CH₂ adsorbed on Mo(110) with an Br precoverage of 6.2 nm⁻², 1.12 nm² surface supercell / r2SCAN+rVV10//rev-vdW-DF2 (remark: the same calculation in rev-vdW-DF2 missed its lab check on clean surfaces) / formation energy relative to CH₄(g) and H₂(g) 0.37 eV / change in adsorption energy relative to the clean surface (positive = weaker binding) 0.18 eV
In monomer on Rh(110) / RPBE (remark: the same calculation in r2SCAN+rVV10 missed its lab check on metal adatoms) / adsorption energy relative to the free atom (negative = bound) -3.370 eV